Calculated properties

Task: estimate the DD-PBE0 on HSE06 geometries result for a germanium–oxygen divacancy in α-quartz GeO2 (defect charge +1, electron spin 1/2, point symmetry ~C1).
Answer: total spin-up minus spin-down population of the Ge atoms -0.01 electrons and total spin-up minus spin-down population of the O atoms 1.01 electrons

Task: estimate the r²SCAN on HSE06 geometries result for Nb at the Si position in zinc-blende Si0.5Ge0.5 (ordered alloy, defect charge -1, spin quantum number 1, close to Td).
Answer: total spin-up minus spin-down population of the Ge atoms 0.23 electrons, total spin-up minus spin-down population of the Nb atoms 1.51 electrons and total spin-up minus spin-down population of the Si atoms 0.26 electrons

Q: What does r²SCAN on HSE06 geometries give for the complex formed by substitutional Si and a H interstitial defect in Ge (approximately trigonal (C_3v) centre, charge q = 0, spin state S = 1/2, lattice constants from experiment) (remark: this charge is never the stable one; probably depends on the cell's size)?
A: The total spin-up minus spin-down population of the Ge atoms is 0.78 electrons, the total spin-up minus spin-down population of the H atoms is 0.08 electrons and the total spin-up minus spin-down population of the Si atoms is 0.14 electrons.

Task: estimate the PBEsol on HSE06 geometries result for the complex formed by Ge at the Y position and Ge at the Y position in bixbyite Y2O3 (q = +1, S = 1/2, 6-fold and 6-fold coordinated Y sites with mean O–Y distances of 2.28 and 2.28 Å, approximate C1 symmetry) (remark: this charge is never the stable one).
Answer: total spin-up minus spin-down population of the Ge atoms 0.44 electrons, total spin-up minus spin-down population of the O atoms 0.51 electrons and total spin-up minus spin-down population of the Y atoms 0.06 electrons